Calculated properties

TiGaSi [Cmcm] (-1.2% biaxial strain in the (001) plane) was studied in PBEsol, where its volume equals 14.4 Å³ per atom.
Within r2SCAN+SOC, Nb2Ti2CN2 [Imm2, no. 44] (on the lattice of Nb2Mo2CN2) is found to have a density of states within about 0.2 eV of the Fermi level of 0.458 states/eV per atom.
In5AlP6 [P3m1, no. 156] was studied in LDA, where its calculated smallest direct gap equals 0.918 eV.
ZnSb2 [Pna21, no. 33] was studied in HSE06, where its density equals 5.428 g/cm³, its mean distance to the nearest neighbour equals 2.657 Å, its lattice constant a equals 10.64 Å, its lattice constant b equals 5.959 Å, its lattice constant c equals 5.963 Å and its mean distance from the Sb site to its 4 nearest neighbours equals 2.740 Å.
Within M06-SX, Sb2Se3 [C2/m, no. 12] is found to have a calculated band gap of 0.53 eV. Measurements on Sb2Se3 (phase not stated) find a band gap of 1.18 eV (direct).
BaSrCuGa [R3m] was studied in PET-MAD-S 1.6 (machine-learned potential), where its bulk modulus equals 17 GPa.
Li7O2Cl3 [I4/mmm] was studied in r²SCAN, where its electron effective mass equals 0.59 electron masses.
BaSr3AsBiO [I4mm, no. 107] was studied in PBEsol, where its volume equals 30.1 Å³ per atom.